Computed values

With r2SCAN, we obtain for orthorhombic In9Pd2Ba3 (space group Immm, No. 71) a colour CIELAB (L*) of 80, a colour CIELAB (a*) of 0.00, a colour CIELAB (b*) of 1 and a colour CIELAB (C*) of 1.

Calculations on HfCrCo4 (space group F-43m) with r2SCAN yield a colour CIELAB (L*) of 82, a colour CIELAB (a*) of -1, a colour CIELAB (b*) of 3 and a colour CIELAB (C*) of 3.

Calculations on Mg4IrAu3 (space group P4/mmm) with r2SCAN yield a colour CIELAB (L*) of 90, a colour CIELAB (a*) of 0.00, a colour CIELAB (b*) of 2 and a colour CIELAB (C*) of 2.

With r2SCAN, we obtain for monoclinic LaSi2 (space group C2/m, No. 12) a colour CIELAB (L*) of 74, a colour CIELAB (a*) of -1, a colour CIELAB (b*) of 1 and a colour CIELAB (C*) of 1.

Calculations on NbV4Mo3 (space group Pmmm) with r2SCAN yield a colour CIELAB (L*) of 82, a colour CIELAB (a*) of -2, a colour CIELAB (b*) of 3 and a colour CIELAB (C*) of 4.

With r2SCAN, we obtain for tetragonal SnVY (space group P4/nmm, No. 129) a colour CIELAB (L*) of 70, a colour CIELAB (a*) of 4, a colour CIELAB (b*) of -6 and a colour CIELAB (C*) of 7.

With r2SCAN, we obtain for trigonal HfAl2Sr3O9 (space group P-3m1, No. 164) a colour CIELAB (L*) of 19, a colour CIELAB (a*) of 1, a colour CIELAB (b*) of -13 and a colour CIELAB (C*) of 13.

With r2SCAN, we obtain for LaZn2Ge2 (space group I4/mmm) a colour CIELAB (L*) of 80, a colour CIELAB (a*) of 3, a colour CIELAB (b*) of 3 and a colour CIELAB (C*) of 4.

Calculations on tetragonal Pd4B (space group I41/amd, No. 141) with r2SCAN yield a colour CIELAB (L*) of 82, a colour CIELAB (a*) of 0.00, a colour CIELAB (b*) of 6 and a colour CIELAB (C*) of 6.

With r2SCAN, we obtain for orthorhombic InTi4Hf (space group Cmmm, No. 65) a colour CIELAB (L*) of 80, a colour CIELAB (a*) of 1, a colour CIELAB (b*) of 1 and a colour CIELAB (C*) of 2.

Calculations on CaZn5Al7 (space group Imm2) with r2SCAN yield a colour CIELAB (L*) of 92, a colour CIELAB (a*) of 0.00, a colour CIELAB (b*) of 1 and a colour CIELAB (C*) of 1.

With r2SCAN, we obtain for hexagonal Sn3Ir2Sc3 (space group P-62m, No. 189) a colour CIELAB (L*) of 76, a colour CIELAB (a*) of 3, a colour CIELAB (b*) of 1 and a colour CIELAB (C*) of 3.